A Vac_Al^{0} center (site 3 of 3) in Al3Ga3P4As2 (space group Pm, #6) (24-atom cell) was studied in DD-r²SCANH (remark: doubtful: the moment doesn't fit the electron count, so bands are partly filled on this k-mesh), where its calculated largest eigenvalue gap in the neighborhood of the Fermi level equals 1.150 eV, its calculated energy gap between occupied and unoccupied states equals 0.000 eV, its net μ_spin per cell equals 1.5 μB and its maximum local spin moment equals 0.334 μB.
Within PBEsol, a N_O center (site 2 of 2) in SnBaO3 (space group I4/mcm, #140) (1 in 18) is found to have a unit-cell edge length a of 5.844 Å, a unit-cell edge length c of 8.276 Å, a doped-site bond distance d_avg, averaged over the 2 nearest neighbours of 2.081 Å and a change in average atomic volume of 0.694 %.
Within r2SCAN, the (010) surface of Zr2N2O (space group C2/m, #12) (8.5 Å film) is found to have an ionization potential of 4.7 eV.
Within LDA, the (11-20) surface of Hg3CdSe2Te2 (space group R3m, #160) (4.5 Å film) (remark: doubtful: it includes the strain energy of another functional's geometry) is found to have an E_surf of 0.2 J m-2.
A Vac_K^{0} center (site 3 of 3) in Ag2K3RbSb2 (space group Pm, #6) (32-atom cell, from the pure elements) was studied in HSE06 (remark: doubtful: it includes the strain energy of another functional's geometry), where its ΔEf equals 1.8 eV.
Within vdW-DF3-opt2, Al3PtW2 (space group R-3m, #166) is found to have an average DOS within approximately ±0.4 eV of the Fermi level of 0.405 states/eV per atom.
Within HSE06, Ti3Zr2N5 (space group Immm, #71) is found to have a calculated band gap of 0.0 eV.
Within r2SCAN, the (001) surface of NiCa2 (space group Cmcm, #63) (11.9 Å film) is found to have an average DOS within approximately ±0.2 eV of the Fermi level of 0.754 states/eV per atom.
Within r2SCAN, a neutral Si interstitial in Zr2PdSi2 (space group P4/mbm) (40-atom cell) is found to have an average DOS within approximately ±0.4 eV of the Fermi level of 0.333 states/eV per atom.
Sr3BaS2H4 (space group Cm, #8) was studied in SOGGA11-X (remark: doubtful: it includes the strain energy of another functional's geometry), where its energy of mixing ΔE_mix (reference states: Ba2SH2 and Sr2SH2, both in space group P-3m1) equals 12.89 meV atom⁻¹.
Within HSE06, a Vac_Ta^{0} center (11-fold site) in RuTaB (space group Pmma, #51) (36-atom cell) is found to have an average DOS within approximately ±0.4 eV of the Fermi level of 0.217 states/eV per atom.
Within HSE06, the (100) surface of Y2Sc2CSn2 (space group I4/mmm, #139) (11.2 Å film) is found to have a calculated band gap of 0.0 eV.
Within HSE06, a neutral Ca vacancy (8-fold site) in CaGe2 (space group P-3m1) (36-atom cell, Ge-rich) (remark: doubtful: it includes the strain energy of another functional's geometry) is found to have a ΔEf of 1.2 eV.
A neutral Au-on-K antisite (site 3 of 3) in CsK3Au2Sb2 (space group Pm) (32-atom cell, from the pure elements) was studied in HSE06 (remark: doubtful: it includes the strain energy of another functional's geometry), where its ΔEf equals 0.6 eV.
The (010) surface of Co2RhSc3Ge3 (space group Amm2, #38) (22.1 Å film) was studied in HISS, where its WF equals 3.5 eV.
C substituting for S (site 8 of 8) in ZnS (space group P3m1) (1 in 24) was studied in PBEsol (remark: doubtful: the moment doesn't fit the electron count, so bands are partly filled on this k-mesh), where its net μ_spin per cell equals 1.75 μB and its maximum local spin moment equals 0.581 μB.
Within r²SCAN+D3(BJ), a Hf_i^{0} center in Pt2Ta2HfS10 (space group P-1, #2) (30-atom cell) is found to have an average DOS within approximately ±0.4 eV of the Fermi level of 0.259 states/eV per atom.
Within PBEsol, the (100) surface of InCoTi2 (space group C2/m, #12) (12.3 Å film) is found to have a WF of 3.0 eV.
Within HSE06, Ga3Al2N3P2 (space group R3m) (remark: doubtful: it includes the strain energy of another functional's geometry) is found to have a formation energy from the elements of -0.5 eV/atom.
Cu2LaMg6 (space group P4/mmm, #123) was studied in rMS-RPBEl (remark: doubtful: it includes the strain energy of another functional's geometry), where its formation energy from the elements equals -0.1 eV/atom.
Within r2SCAN, the (010) surface of Pb4AsI5 (space group C2/m) (8.9 Å film) is found to have an E_surf of 0.2 J m-2.
Within PBEsol, the (010) surface of SiGeO4 (space group Cmmm, #65) (6.1 Å film) is found to have an ionization potential of 8.0 eV.
Within HSE06, a P_B center in AlB2-type TiB2 (1 in 16) (remark: doubtful: it includes the strain energy of another functional's geometry) is found to have a substitutional energy of 3.0 eV.
Within MS0, a (001) film of Nb2Ru (about 10 Å thick, with Al for the outermost Nb) is found to have an average DOS within approximately ±0.2 eV of the Fermi level of 0.458 states/eV per atom.